First-principles data

PBEsol gives Na$_{4}$SeS in Pmmn (superlattice with a 2 + 2 repeat) an average distance between Se and its 8 nearest neighbours of 2.904 Å.